{"compound": "AuInS", "space_group": "Cmme, orthorhombic", "method": "GGA-PBE", "average volume per atom [Å³ per atom]": 31.4}
{"compound": "ZrI4 (zirconium(IV) iodide)", "space_group": "P-43m, cubic", "method": "LDA", "lowest optical phonon frequency at Γ (imaginary shown as negative) [1/cm]": 34.97}
{"compound": "TaMoAs2I2", "space_group": "Cm", "method": "PBE+D3(BJ)", "shortest Mo–neighbor distance in the first coordination shell [angstrom]": 2.551, "maximum distance from Mo to its first-shell neighbors [angstrom]": 2.774}
{"compound": "Mg2CaAs2", "space_group": "P-3m1, trigonal", "method": "PET-OMAD-S (machine-learned potential)", "bulk modulus B_0 [GPa]": 51}
{"compound": "NbTlC2", "space_group": "P63mc, hexagonal", "method": "r²SCAN", "average volume per atom [Å³ per atom]": 16.4}
{"compound": "AlCoRuTa", "space_group": "P4mm, tetragonal", "system": "(001) biaxial strain, ε = +1.5%", "method": "GGA-PBEsol", "average volume per atom [Å³ per atom]": 13.9}
{"compound": "RbSe4I", "space_group": "F-43m, cubic", "method": "RPBE", "remark": "without LO-TO splitting", "top zone-centre optical mode [1/cm]": 172}
{"compound": "In4SeS3", "space_group": "P-3m1, trigonal", "method": "PBE+D3(BJ)", "average volume per atom [Å³ per atom]": 27.1}
{"compound": "InSc2Y2N5", "space_group": "R3m, rhombohedral", "system": "-2.25% [0001] uniaxial strain, lateral dimensions fixed", "method": "PET-OMAD-S (machine-learned potential)", "strain energy [meV/atom]": 7.053, "uniaxial normal stress (compression negative) [GPa]": -7.933}
{"compound": "L10 IrNb", "method": "GGA-PBE", "DOS within ~0.2 eV of E_F [states/eV per atom]": 0.834, "average v_F [10⁵ m/s]": 6.057, "direction-averaged Drude plasma frequency [eV]": 7.661, "basal-plane Drude plasma energy ħω_p [eV]": 7.710, "unscreened plasma frequency along c [eV]": 7.561, "orientation-averaged ρλ product [10⁻¹⁶ Ω m²]": 5.942}
{"compound": "SnMgLi", "space_group": "P63/mmc, hexagonal", "system": "with the lattice vectors of LiHgSn", "method": "r2SCAN+SOC", "remark": "doubtful", "DOS within ~0.2 eV of E_F [states/eV per atom]": 0.332}
{"compound": "Sr2TiLaO6", "space_group": "Fm-3m", "method": "MACE-MPA-0 (machine-learned potential)", "elastic modulus C11 [GPa]": 202.6, "elastic modulus C12 [GPa]": 56.39, "elastic modulus C44 [GPa]": -88.27}